{"compound": "Ca8Co", "space_group": "Fm-3m, No. 225", "system": "-1.5% uniaxial strain parallel to [110]", "method": "hybrid DFT (HSE06)", "remark": "doubtful", "electronic density of states near the Fermi level (within about 0.2 eV) [states/eV per atom]": 0.589}
{"compound": "Hf4NbN4", "space_group": "I4/m, No. 87", "system": "P = 5 GPa", "method": "DFT (LDA)", "electronic density of states near the Fermi level (within about 0.2 eV) [states/eV per atom]": 0.332}
{"compound": "Sc2SbS", "space_group": "R-3m, No. 166", "method": "DFT (LDA)", "electronic density of states near the Fermi level (within about 0.2 eV) [states/eV per atom]": 0.478, "avg. Fermi velocity vF [10⁵ m/s]": 4.689, "G_Hill [GPa]": 55.27, "aggregate Young's modulus Y (VRH) [GPa]": 139.1, "second-order elastic constant C11 [GPa]": 156.7, "second-order elastic constant C12 [GPa]": 48.81}
{"compound": "In3GaAs4", "space_group": "I4/mmm, No. 139", "method": "r²SCAN+D3(BJ)", "electronic density of states near the Fermi level (within about 0.2 eV) [states/eV per atom]": 0.537}
{"compound": "Zr6CrSb2", "space_group": "P-62m, No. 189", "system": "-1% uniaxial strain parallel to [1-100]", "method": "hybrid DFT (HSE06)", "electronic density of states near the Fermi level (within about 0.2 eV) [states/eV per atom]": 0.470, "strain-induced change in total energy [meV atom⁻¹]": 0.763, "axial stress under uniaxial loading (tensile positive) [GPa]": -1.220}
{"compound": "Zr2Cu3AgSn4", "space_group": "C222, No. 21", "method": "hybrid DFT (HSE06)", "electronic density of states near the Fermi level (within about 0.2 eV) [states/eV per atom]": 0.294}
{"compound": "Zr2Ag2Tl3Sn", "space_group": "Fmmm", "method": "vdW-DF-cx", "electronic density of states near the Fermi level (within about 0.2 eV) [states/eV per atom]": 0.429}
{"compound": "V3Te2Se4", "space_group": "Cm, No. 8", "method": "rev-vdW-DF2", "electronic density of states near the Fermi level (within about 0.2 eV) [states/eV per atom]": 0.545}
{"compound": "NbWPtCu", "space_group": "Pmm2", "system": "at 4 GPa", "method": "optB88-vdW", "electronic density of states near the Fermi level (within about 0.2 eV) [states/eV per atom]": 0.686, "avg. Fermi velocity vF [10⁵ m/s]": 3.961}
{"compound": "La2Ir3CuGa4", "space_group": "P-4m2, No. 115", "method": "r²SCAN+D3(BJ)+SOC", "electronic density of states near the Fermi level (within about 0.2 eV) [states/eV per atom]": 0.674}
{"compound": "TaV7", "space_group": "I4/mmm", "method": "OFR2", "electronic density of states near the Fermi level (within about 0.2 eV) [states/eV per atom]": 1.761}
{"compound": "Rh3IrAl4", "space_group": "P4/mmm", "system": "+2% biaxial strain in the (110) plane, other dimensions held", "method": "TM", "electronic density of states near the Fermi level (within about 0.2 eV) [states/eV per atom]": 0.319}
{"compound": "Ni3CuInBi", "space_group": "P3m1, No. 156", "method": "hybrid DFT (HSE06)", "electronic density of states near the Fermi level (within about 0.2 eV) [states/eV per atom]": 0.296}
{"compound": "1T-NbSe2", "system": "+1.2% uniaxial strain parallel to [1-100]", "method": "GFN1-xTB (tight binding)", "electronic density of states near the Fermi level (within about 0.2 eV) [states/eV per atom]": 1.216, "avg. Fermi velocity vF [10⁵ m/s]": 2.032, "strain-induced change in total energy [meV atom⁻¹]": 0.426, "axial stress under uniaxial loading (tensile positive) [GPa]": 0.587}
{"compound": "NbVF6", "space_group": "Fm-3m, No. 225", "method": "SCAN", "remark": "not the ground state", "electronic density of states near the Fermi level (within about 0.2 eV) [states/eV per atom]": 0.853, "spin polarization around the Fermi energy [%]": -98.71, "largest single-site spin moment (m_max) [Bohr magnetons]": 2.498}
{"compound": "Hf4AuHgC2", "space_group": "P-6m2, No. 187", "method": "LAK", "electronic density of states near the Fermi level (within about 0.2 eV) [states/eV per atom]": 0.500}
{"compound": "TiPt2Al5", "space_group": "I4/mmm, No. 139", "system": "-2.4% uniaxial strain parallel to [100]", "method": "r²SCAN+SOC", "electronic density of states near the Fermi level (within about 0.2 eV) [states/eV per atom]": 0.280}
{"compound": "Ti2GaC MAX phase", "method": "DFT (LDA)", "electronic density of states near the Fermi level (within about 0.2 eV) [states/eV per atom]": 0.353}
{"compound": "Sc2FeZn4Ge2", "space_group": "I4/mmm, No. 139", "method": "PBEsol+SOC", "electronic density of states near the Fermi level (within about 0.2 eV) [states/eV per atom]": 0.454, "largest single-site spin moment (m_max) [Bohr magnetons]": 2.204, "largest absolute orbital contribution to an atom's magnetic moment [Bohr magnetons]": 0.069}
{"compound": "LiYbCd", "space_group": "P-6m2, No. 187", "system": "-4.5% uniaxial strain parallel to [11-20]", "method": "hybrid DFT (HSE06)", "electronic density of states near the Fermi level (within about 0.2 eV) [states/eV per atom]": 0.539}
{"compound": "InMgSb", "space_group": "R3m", "system": "-3.6% biaxial strain in the (0001) plane", "method": "DFT (r2SCAN)", "electronic density of states near the Fermi level (within about 0.2 eV) [states/eV per atom]": 0.305, "strain-induced change in total energy [meV atom⁻¹]": 14.37, "direction-averaged in-plane stress σip (positive for tension) [GPa]": -2.365}
{"compound": "InTe", "space_group": "Fm-3m", "method": "r²SCAN+D3(BJ)", "electronic density of states near the Fermi level (within about 0.2 eV) [states/eV per atom]": 0.458, "avg. Fermi velocity vF [10⁵ m/s]": 9.906}
{"compound": "BaAgAl2", "space_group": "R-3m, No. 166", "method": "HISS", "electronic density of states near the Fermi level (within about 0.2 eV) [states/eV per atom]": 0.621, "avg. Fermi velocity vF [10⁵ m/s]": 4.777}
{"compound": "Ge3S4Te2", "space_group": "P3m1, No. 156", "system": "-0.5% (0001) biaxial strain", "method": "r²SCAN+rVV10", "electronic density of states near the Fermi level (within about 0.2 eV) [states/eV per atom]": 0.444}